Calculated properties

With HSE, we obtain for modified spinel O4SiZn2 ((001) biaxial strain, ε = -1.5%) a theoretical Eg of 4.20 eV. Measurements on unstrained O4SiZn2 (willemite, R-3) find a band gap of 5.4 eV. With sX-LDA, we obtain for monoclinic C6H8P8S8 (C2/m) (at 3 GPa) a theoretical Eg of 0.00 eV. With HSE, we obtain for Cu6InSn (P-6m2) a theoretical Eg of 0.00 eV. Calculations on tetragonal CdGeRb2Se4 (I-4) (I-4-ordered, unlike-pair fraction 33%) with evGW0@PBEsol yield a theoretical Eg of 1.95 eV.